DFT-PBEsol run on LiNa2O4Sb (P-6m2, hexagonal), neutral Na on the Li site (Na_Li), biaxial ε∥ = -1%, (0001) plane in the ordered lattice's basis, cell size 32 atoms finished: average outward breathing displacement of the defect's nearest neighbours = 0.168 Å, maximum atomic displacement in the host lattice = 0.168 Å
DFT-r2SCAN run on 3C-CSi (F-43m, cubic) (remark: doubtful: it includes the strain energy of another functional's geometry) finished: formation enthalpy = -0.4 eV/atom [lab value: formation enthalpy -65.3 kJ/mol, or -0.338 eV/atom (β, cubic, 298 K)]
PBEsol+D3 run on GaSeTeTl (R3m, rhombohedral), nanosheet, layer count 3 finished: cleaving energy = 0.5 J/m^2
optB88-vdW run on ruthenium rhodium oxide (RuRhO4) (P2_1/c, monoclinic) (remark: doubtful: it includes the strain energy of another functional's geometry) finished: formation enthalpy = -1.2 eV/atom
DFT-r2SCAN run on tantalum oxide (Ta2O5) (Cmmm, orthorhombic), (110) slab, 14.9 Å slab finished: electron affinity (EA) = 4.1 eV [lab value: Ta2O5 (phase not stated): electron affinity 3.3 eV]
DFT-PBEsol run on YMnSi (P4/nmm), (100) surface, 3.9 Å film finished: net magnetization = 0.6 μB per atom
revPBE run on intermetallic Fe4Co, (100)-oriented slab, approximately 11 Å thick, {211} in cubic notation finished: work function φ = 3.4 eV
DFT-r2SCAN run on Mg3STe2 (C2/m) finished: mean atomic volume = 23 Å3/atom